{"compound": "K4MgCdSn2", "space_group": "P-6m2", "system": "(11-20) surface, 7.8 Å film", "method": "HSE12s", "E_vac − E_CBM [eV]": 2.69}
{"compound": "Hf3NiSi3", "space_group": "C2/m, #12", "system": "Co_Ni, on 1 of 6 sublattice sites", "method": "DFT-HSE06", "remark": "doubtful: it includes the strain energy of another functional's geometry", "ΔE_sub [eV]": 0.80}
{"compound": "zinc metasilicate ilmenite", "system": "Sb_Zn, on 1 of 8 sublattice sites", "method": "v2-sregTM", "calculated widest DOS gap near the Fermi level EF [eV]": 2.829, "calculated highest occupied to lowest unoccupied eigenvalue gap [eV]": 0.000}
{"compound": "V2CoNiSi2", "space_group": "R-3m, #166", "system": "Si_Ni×, 24-atom cell, μi = μi(pure element)", "method": "DFT-r2SCAN", "E_f [eV]": 0.08}
{"compound": "LaPdAg2In4", "space_group": "R-3m", "system": "(10-10) surface, 4.0 Å film", "method": "AM05", "remark": "doubtful: it includes the strain energy of another functional's geometry", "specific surface energy [J/m2]": 1.04}
{"compound": "Ru2CoCu2Al5", "space_group": "P4mm, #99", "system": "Ni_Co, on 1 of 4 sublattice sites", "method": "PET-OMat-S (machine-learned potential)", "ΔE_sub [eV]": -0.20}
{"compound": "Mg2Pt", "space_group": "I4/mcm", "system": "(101) surface, 14.7 Å film", "method": "DFT-HSE06", "remark": "doubtful", "D(E) averaged from about 0.2 eV below to about 0.2 eV above EF [states/eV per atom]": 0.296}
{"compound": "Pt2GeSi", "space_group": "P2_1/m, #11", "system": "V_Si×, 32-atom cell, μi = μi(pure element)", "method": "MACE-MPA-0 (machine-learned potential)", "E_f [eV]": 1.38}
{"compound": "YZrCo2", "space_group": "P4/mmm, #123", "system": "(110)-oriented surface, t_film = 4.5 Å", "method": "DFT-HSE06", "calculated energy band gap [eV]": 0.00}
{"compound": "Zr2Ti2CrN5", "space_group": "I4mm", "system": "(110) surface, 4.4 Å film", "method": "DFT-PBEsol", "remark": "not the ground state", "WF [eV]": 2.69}
{"compound": "BaAgI3", "space_group": "C2/m, #12", "system": "(001)-oriented surface, t_film = 20.3 Å", "method": "DFT-r2SCAN", "ionization potential [eV]": 5.51}
{"compound": "Ta5WC6", "space_group": "C2/m, #12", "system": "V_C× (next to 6 Ta), 36-atom cell, μi = μi(pure element)", "method": "DFT-r2SCAN", "remark": "doubtful", "E_f [eV]": 0.62}